1. Ga interstitial in a-W₆₄B₂₀N₁₆, largest-void insertion with ionic relaxation, mean of the per-site values: RPBE on r2SCAN geometries (remark: the same calculation in r2SCAN missed its lab check; a learned potential made the glass; the glass settled further at some sites; other atoms move most in some hops; single hops understate the barrier to diffusion) smallest single-jump activation barrier 2.23 eV, solution energy at the saddle point of the lowest-barrier hop, relative to bulk Ga 2.95 eV
2. N₂H₄ adsorbed on the Ir(111) surface with 1.9 preadsorbed Cp ligands per nm², periodic surface cell of 1.61 square nanometres: RPBE//rev-vdW-DF2 (remark: the same calculation in rev-vdW-DF2 missed its lab check on clean surfaces; the layer has a lower arrangement that the search missed; the clean surface's cell may differ in width) change in E_ads with respect to the pristine surface (positive = less strongly bound) 0.24 eV
3. initially bare W(110), then modified (added H: 10.6 per nm²), recoil ejection of WH from the surface, kick along the outward normal to the group WH as a whole with ligands that it shared with its neighbours, which has 10 W-W, 2 W-H and 2 H-W bonds to the surface and whose W lies 1.06 Å below the highest atom, 0.85 nm² cell at 0 K, one trajectory after a recoil of 11.46 eV, the departing fragment being the kicked atoms with any ligands that hung on them, less any that have broken away: r2SCAN molecular dynamics sum of the atomic-sphere magnetic moments of the departing fragment at 170.28 fs 4.40 μB, sum of the atomic-sphere magnetic moments of the departing fragment at 222.61 fs 4.50 μB, sum of the atomic-sphere magnetic moments of the departing fragment at 281.18 fs 4.54 μB
4. ZnBr₂ (CdI₂ type) on ZrS₂ as a parallel bilayer in the eclipsed AbC AbC stacking, stacking written from the bottom layer up, anion sites capitalized, lattice mismatch fully accommodated by strain: rev-vdW-DF2 (remark: not checked against measurements) valence-band maximum (VBM) vs. vacuum above the slab -6.564 eV, energy of the conduction band bottom with the top-side vacuum level set to zero -5.361 eV